Simulation summary

[r2SCAN] LaYMg2Au4 (No. 166): electrons per atom (filled shells, La 5d) = 2.5, band centre from the Fermi level (filled shells, La 5d) = -2.38 eV, electrons per atom (filled shells, La 4f) = 0.2, band centre from the Fermi level (filled shells, La 4f) = -2.35 eV, electrons per atom (filled shells, Y 4d) = 2.4, band centre from the Fermi level (filled shells, Y 4d) = -2.76 eV
[r2SCAN] BaBiOsO6 (P312): calculated band gap with spin-orbit coupling = 0.00 eV
[r2SCAN] Zr2MoCo (No. 123): shear modulus = 52.0 GPa, Young's modulus = 139 GPa, Poisson ratio = 0.33, density = 7.97 g/cm³, hydrostatic bulk modulus = 140 GPa, universal anisotropy index = 0.26
[r2SCAN] Y2InSn (P4/mmm): calculated band gap = 0.00 eV
[r2SCAN+rVV10] Rb4Tl2S5 (P-1): energy above hull = 0.0 meV/atom, cohesive energy = 3.10 eV/atom, density = 4.33 g/cm³, formation energy with spin-orbit coupling = -0.970 eV/atom
[r2SCAN] Sc6Bi2SbSe3 (No. 12): formation energy = -1.34 eV per atom
[r2SCAN+rVV10] C23H14Br2O (P-1): calculated band gap = 2.59 eV
[r2SCAN+rVV10] TlAlTe2 (No. 140): bulk over shear modulus = 1.69, longitudinal sound speed = 2.82 km/s, transverse sound speed = 1.62 km/s, mean sound speed = 1.80 km/s, Debye temperature = 171 K, minimum lattice thermal conductivity = 0.34 W/(m K)
[r2SCAN] Li2PbIrO6 (R3): volume = 10.8 Å³ per atom
[r2SCAN+U] Sr2MnTiO6 (No. 123): largest spin moment within a sphere = 2.53 μB
[r2SCAN] LaAg3Ga (No. 63): absorption of a small sphere in water (400 to 700 nm) = 29 μm²/μm³, absorption of a small sphere in water (700 to 1350 nm) = 4.7 μm²/μm³
[r2SCAN+rVV10 shifted to the HSE06 gap] Tl3Tm2BiSe6 (No. 12) (remark: 4f levels left out): calculated onset above band gap = 1.03 eV, onset of direct absorption at 10 per μm = 2.53 eV, direct absorption at 589 nm = 0.95 per μm, efficiency of an ideal solar cell 0.5 μm thick by direct absorption = 9.0 %